Q: What does hybrid DFT (HSE06) give for Ge-doped monoclinic ZrO2 (P21/c) with 6.25% of cation sites doped and uncompensated O vacancies on 1.56% of O sites (stress-free, one quasi-random Zr30Ge2O63 cell) (remark: not checked against measurements)?
A: The mean static relative permittivity at constant strain is 19.0, the direction-averaged optical permittivity is 4.53, the smallest principal static relative permittivity, strain-clamped is 16.7, the middle eigenvalue of the static dielectric tensor at fixed strain is 19.5 and the highest principal static k value at fixed strain is 21.0.

Q: What does DFT (r2SCAN) give for tetragonal Hf0.5Zr0.5O2 (P42/nmc) (clamped to the polar phase's (101) plane at +3% biaxial strain, in its own lowest orientation, one quasi-random Hf16Zr16O64 cell) (remark: the same calculation in r2SCAN+rVV10 missed its lab check; the tetragonal cell is distorted, and is tetragonal only on average)?
A: The mean static relative permittivity at constant strain is 25.9, the out-of-plane static dielectric constant (constant strain, fourfold axis ~45° from the surface normal) is 24.1, the smallest principal static relative permittivity, strain-clamped is 18.6, the middle eigenvalue of the static dielectric tensor at fixed strain is 29.0 and the highest principal static k value at fixed strain is 30.1.

Task: estimate the DFT (r2SCAN) result for magnesium-doped HfO2, monoclinic P21/c polymorph, 6.25% cation-site substitution, 3.12% of O sites vacant as compensation (clamped to the polar phase's (111) plane at 0% biaxial strain, in its own lowest orientation, one quasi-random Hf30Mg2O62 cell) (remark: not checked against measurements; the monoclinic phase is strongly distorted).
Answer: mean static relative permittivity at constant strain 24.5, low-frequency clamped dielectric constant normal to the film, long axis at about 55° and twofold axis at about 55° to the normal, normal within its acute angle 20.6, direction-averaged optical permittivity 4.41, smallest principal static relative permittivity, strain-clamped 15.4, middle eigenvalue of the static dielectric tensor at fixed strain 22.0 and highest principal static k value at fixed strain 36.0

Q: What does DFT (PBEsol) give for rutile TiO2 with 1 Al for Ti and 1 interstitial H in 8 formula units (lowest arrangement found, (110) film clamped to the lattice of MoO2, space group P1, the ideal rutile cell's axes a ≤ b, single domain at 0 K and fixed strain) (remark: the same calculation in r2SCAN+rVV10 missed its lab check; undoped rutile TiO2 comes out much too soft)?
A: The mean static relative permittivity is 55.0, the static dielectric constant εs normal to the film plane is 53.7, the static dielectric constant along a is 43.8, the εb(0) is 43.3 and the static permittivity εc is 78.0.

Q: What does DFT (PBEsol) give for t-Hf0.5Zr0.5O2:Sc (P42/nmc) with 6.25% Sc on the cation sublattice and 1.56% charge-compensating V_O on the O sublattice (clamped to the polar phase's (001) plane at 0% biaxial strain, in its own lowest orientation, one quasi-random Hf15Zr15Sc2O63 cell) (remark: the same calculation in r2SCAN+rVV10 missed its lab check; linear only in small fields; functionals disagree widely)?
A: The mean static relative permittivity at constant strain is 64.5, the strain-clamped static relative permittivity normal to the film, fourfold axis perpendicular to the film normal is 85.8, the smallest principal static relative permittivity, strain-clamped is 19.9, the middle eigenvalue of the static dielectric tensor at fixed strain is 84.7 and the highest principal static k value at fixed strain is 88.8.

Q: What does DFT (LDA) give for Hf0.5Zr0.5O2 (polar orthorhombic, No. 29) doped with Nb on 12.5% of cation sites and N on 6.25% of anion sites (stress-free, one quasi-random Hf14Zr14Nb4O60N4 cell)?
A: The mean static relative permittivity at constant strain is 25.1, the κ along the long axis a (static, fixed strain) is 22.1, the ε22^S (static) is 27.2 and the ε33^S (static, polar axis c) is 25.9.

Task: estimate the DFT (r2SCAN) result for t-Hf0.5Zr0.5O2:Ba (P42/nmc) with 3.12% Ba on the cation sublattice and 1.56% charge-compensating V_O on the O sublattice (clamped to the polar phase's (001) plane at -1% biaxial strain, in its own lowest orientation, one quasi-random Zr16Hf15BaO63 cell) (remark: the same calculation in r2SCAN+rVV10 missed its lab check; the tetragonal cell is distorted, and is tetragonal only on average).
Answer: mean static relative permittivity at constant strain 32.3, strain-clamped static relative permittivity normal to the film, fourfold axis perpendicular to the film normal 30.4, smallest principal static relative permittivity, strain-clamped 30.1, middle eigenvalue of the static dielectric tensor at fixed strain 31.5 and highest principal static k value at fixed strain 35.3

Task: estimate the DFT (LDA) result for ZrO2:N in the monoclinic P21/c phase, N on 3.12% of the anion sublattice, compensating V_O on 1.56% of sites (clamped to the polar phase's (001) plane at +2% biaxial strain, in its own lowest orientation, Zr32O61N2 cell) (remark: not checked against measurements).
Answer: mean static relative permittivity at constant strain 19.3, clamped static ε⊥ with the long axis and the twofold axis in-plane 21.4, direction-averaged optical permittivity 5.37, smallest principal static relative permittivity, strain-clamped 16.7, middle eigenvalue of the static dielectric tensor at fixed strain 19.9 and highest principal static k value at fixed strain 21.4

Q: What does DFT (r2SCAN) give for monoclinic (P21/c) Hf0.5Zr0.5O2 with uncompensated vacancies on 3.12% of the O sites (stress-free, one quasi-random Hf16Zr16O62 cell) (remark: not checked against measurements)?
A: The mean static relative permittivity at constant strain is 19.1, the direction-averaged optical permittivity is 5.11, the smallest principal static relative permittivity, strain-clamped is 15.7, the middle eigenvalue of the static dielectric tensor at fixed strain is 19.7 and the highest principal static k value at fixed strain is 21.8.

Q: What does DFT (LDA) give for the rutile polymorph of TiO2 ((101) film clamped to the lattice of RhO2, space group P21/c, the ideal rutile cell's axes, single domain at 0 K and fixed strain) (remark: the same calculation in r2SCAN+rVV10 missed its lab check; functionals disagree over twofold along one direction; undoped rutile TiO2 comes out much too soft)?
A: The mean static relative permittivity is 181, the static dielectric constant εs normal to the film plane is 253, the static dielectric constant along a is 190, the εb(0) is 124 and the static permittivity εc is 228.

Q: What does DFT (LDA) give for the 8-formula-unit CaTiO3 perovskite supercell with 3 La substituted for Ca and 3 Al for Ti (one quasi-random cell, stress-free, space group P1, pseudocubic axes a ≤ b ≤ c, single domain at 0 K and fixed strain) (remark: the same calculation in r2SCAN+rVV10 missed its lab check; the perovskite cell's tilts and polarity may come from its cation order; the cell is polar, so this may be a frozen ferroelectric's response; r2SCAN+rVV10 overestimates undoped CaTiO3's permittivity)?
A: The mean static relative permittivity is 57.9, the static dielectric constant along a is 60.7, the εb(0) is 72.6 and the static permittivity εc is 40.3.

Q: What does DFT (r2SCAN) give for t-Hf0.25Zr0.75O2 (space group P42/nmc) with uncompensated vacancies on 1.56% of the O sublattice (stress-free, one quasi-random Zr24Hf8O63 cell) (remark: the same calculation in r2SCAN+rVV10 missed its lab check)?
A: The mean static relative permittivity at constant strain is 64.3, the smallest principal static relative permittivity, strain-clamped is 18.0, the middle eigenvalue of the static dielectric tensor at fixed strain is 85.2 and the highest principal static k value at fixed strain is 89.7.

Q: What does DFT (LDA) give for yttrium-doped TiO2 anatase with interstitial hydrogen (1 Y in place of Ti and 1 H_int in 8 formula units) (lowest arrangement found, stress-free, space group P1, the ideal anatase cell's axes a ≤ b, single domain at 0 K and fixed strain) (remark: the same calculation in r2SCAN+rVV10 missed its lab check; functionals disagree over twofold along one direction; the cell is polar, so this may be a frozen ferroelectric's response)?
A: The mean static relative permittivity is 33.8, the static dielectric constant along a is 34.0, the εb(0) is 44.0 and the static permittivity εc is 23.4.

Q: What does DFT (r2SCAN) give for t-Hf0.5Zr0.5O2:Gd (P42/nmc) with 6.25% Gd on the cation sublattice and 1.56% charge-compensating V_O on the O sublattice (clamped to the polar phase's (001) plane at -2% biaxial strain, in its own lowest orientation, one quasi-random Hf15Zr15Gd2O63 cell) (remark: the same calculation in r2SCAN+rVV10 missed its lab check; the tetragonal cell is distorted, and is tetragonal only on average)?
A: The mean static relative permittivity at constant strain is 34.8, the static εr normal to the film (constant strain, C4 axis along the film normal) is 21.0, the smallest principal static relative permittivity, strain-clamped is 21.0, the middle eigenvalue of the static dielectric tensor at fixed strain is 39.7 and the highest principal static k value at fixed strain is 43.6.

Q: What does DFT (r2SCAN) give for polar orthorhombic (Pca21) HfO2 with uncompensated vacancies on 1.56% of the O sites ((001) film at -2% biaxial strain, Hf32O63 cell) (remark: not checked against measurements)?
A: The mean static relative permittivity at constant strain is 20.2, the static relative permittivity εr along the film normal at constant strain is 21.1, the direction-averaged optical permittivity is 4.88, the κ along the long axis a (static, fixed strain) is 18.0, the ε22^S (static) is 21.4 and the ε33^S (static, polar axis c) is 21.1.

Task: estimate the DFT (PBEsol) result for the polar Pca2₁ phase of Hf0.5Zr0.5O2 with 12.5 cat.% Sm and compensating vacancies on 3.12% of O sites (stress-free, one quasi-random Hf14Zr14Sm4O62 cell) (remark: the polar phase is strongly distorted).
Answer: mean static relative permittivity at constant strain 29.4, κ along the long axis a (static, fixed strain) 23.5, ε22^S (static) 30.3 and ε33^S (static, polar axis c) 34.5

Task: estimate the DFT (r2SCAN) result for tetragonal (P42/nmc) HfO2 with Al on 12.5% of the cation sites and compensating vacancies on 3.12% of the O sites (stress-free, one quasi-random Hf28Al4O62 cell) (remark: the same calculation in r2SCAN+rVV10 missed its lab check; the tetragonal cell is distorted, and is tetragonal only on average).
Answer: mean static relative permittivity at constant strain 29.6, smallest principal static relative permittivity, strain-clamped 18.1, middle eigenvalue of the static dielectric tensor at fixed strain 28.7 and highest principal static k value at fixed strain 42.1

Q: What does DFT (LDA) give for the polar Pca2₁ phase of ZrO2 with 6.25 cat.% Sm and compensating vacancies on 1.56% of O sites (stress-free, one quasi-random Zr30Sm2O63 cell)?
A: The mean static relative permittivity at constant strain is 25.3, the κ along the long axis a (static, fixed strain) is 21.3, the ε22^S (static) is 26.7 and the ε33^S (static, polar axis c) is 28.0.

Q: What does r2SCAN+rVV10 with PBEsol's Born charges and ε∞ give for NaCl-type MgO with 1 Be substituted for Mg per 16 formula units ((001) film at -2% biaxial strain, space group Cm, pseudocubic axes a ≤ b, single domain at 0 K and fixed strain) (remark: this method missed its lab check; r2SCAN+rVV10 misses the rise in permittivity seen in real (Be,Mg)O films)?
A: The mean static relative permittivity is 9.99, the static dielectric constant εs normal to the film plane is 11.8, the static dielectric constant along a is 9.06, the εb(0) is 9.06 and the static permittivity εc is 11.8.

Task: estimate the DFT (LDA) result for polar orthorhombic (Pca21) HfO2 with Ti on 6.25% of the cation sites (stress-free, one quasi-random Hf30Ti2O64 cell).
Answer: mean static relative permittivity at constant strain 22.8, κ along the long axis a (static, fixed strain) 20.5, ε22^S (static) 25.6 and ε33^S (static, polar axis c) 22.4

Task: estimate the DFT (PBEsol) result for a rutile-type TiO2–SiO2 superlattice with (001) interfaces (2 and 1 cation planes in turn, stress-free, space group P21/c, the ideal rutile cell's axes a ≤ b, single domain at 0 K and fixed strain) (remark: the same calculation in r2SCAN+rVV10 missed its lab check; undoped rutile TiO2 comes out much too soft).
Answer: mean static relative permittivity 54.9, out-of-plane static dielectric constant 52.4, static dielectric constant along a 60.2, εb(0) 52.2 and static permittivity εc 52.4

Q: What does DFT (LDA) give for the polar Pca2₁ phase of ZrO2 with 12.5 cat.% Tm and compensating vacancies on 3.12% of O sites (stress-free, one quasi-random Zr28Tm4O62 cell) (remark: the polar phase is strongly distorted)?
A: The mean static relative permittivity at constant strain is 29.9, the κ along the long axis a (static, fixed strain) is 23.9, the ε22^S (static) is 27.3 and the ε33^S (static, polar axis c) is 38.4.

Task: estimate the DFT (PBEsol) result for anatase TiO2 with magnesium replacing 1 of the titanium atoms and 1 magnesium interstitial in every 16 formula units (lowest arrangement found, stress-free, space group Pmm2, the ideal anatase cell's axes a ≤ b, single domain at 0 K and fixed strain) (remark: the same calculation in r2SCAN+rVV10 missed its lab check; the cell is polar, so this may be a frozen ferroelectric's response).
Answer: mean static relative permittivity 89.6, static dielectric constant along a 155, εb(0) 87.6 and static permittivity εc 25.8

Task: estimate the DFT (r2SCAN) result for (La,Al):HfO2, tetragonal P42/nmc, 3.12% La plus 3.12% Al cation-site substitution with compensating vacancies on 1.56% of O sites (stress-free, one quasi-random Hf30LaAlO63 cell) (remark: the same calculation in r2SCAN+rVV10 missed its lab check; the tetragonal cell is distorted, and is tetragonal only on average).
Answer: mean static relative permittivity at constant strain 28.4, smallest principal static relative permittivity, strain-clamped 24.7, middle eigenvalue of the static dielectric tensor at fixed strain 26.3 and highest principal static k value at fixed strain 34.1